First-principles data

InGaAl2Se6 [Cm, #8], (001)-plane biaxial strain: +2.4%
functional: GGA-PBE
calculated lowest direct bandgap: 1.306 eV

KLaHfTiO6 [F-43m, #216], at p = 4 GPa
functional: revPBE
calculated lowest direct bandgap: 2.507 eV

K2Se3 [Cmc2_1, #36], ε_biax = -3% in the (010) plane, all other strains zero
functional: HSE06@PBE
calculated lowest direct bandgap: 1.373 eV

LiInO2 [I4_1/amd, #141], (001)-plane biaxial strain: +3.6%
functional: HSE06@PBE
calculated lowest direct bandgap: 3.818 eV

WSe2, sheet
functional: GGA-PBE
calculated lowest direct bandgap: 1.709 eV

Tl3Cu5O4 [C2, #5]
functional: PBE0
calculated lowest direct bandgap: 2.141 eV

In2GeSiO7 [Cm, #8], under +2.25% shear between [001] and [010]
functional: HSE06@PBE
calculated lowest direct bandgap: 4.324 eV

HgBi2TiO6 [P4mm], at 2 GPa
functional: PBE+D3(BJ)
calculated lowest direct bandgap: 2.090 eV